DFT results

| formula | space group | system | method | result |
|---|---|---|---|---|
| SrZn2 | P6_3/mmc, no. 194 | cadmium substitutional on zinc (6-fold site), 1 in 24 | DFT-HSE06 | ΔE_sub -0.14 eV |
| NiSc3Zn2 | P4/mmm, no. 123 | - | DFT-HSE06 | density of states within about 0.2 eV of the Fermi energy 0.534 states/eV per atom |
| CaO6Y2Zr | R3, no. 146 | - | RS-DDH | calculated width of the largest electronic gap close to EF 7.030 eV; calculated gap between the highest occupied and lowest unoccupied levels 7.030 eV |
| YSc2AlInN5 | C2/m | - | SevenNet-0 (machine-learned potential) | GH 91.98 GPa; Young's modulus (Voigt–Reuss–Hill average) 236.8 GPa; ω_max(Γ) of the simulation cell 634.6 cm⁻¹; ΔE_mix vs. C2/m YSc2In2N5 and C2/m YSc2Al2N5 3.659 meV per atom; Poisson's ratio from the Hill-averaged bulk and shear moduli 0.287; vL (polycrystal) 7.519 km/s |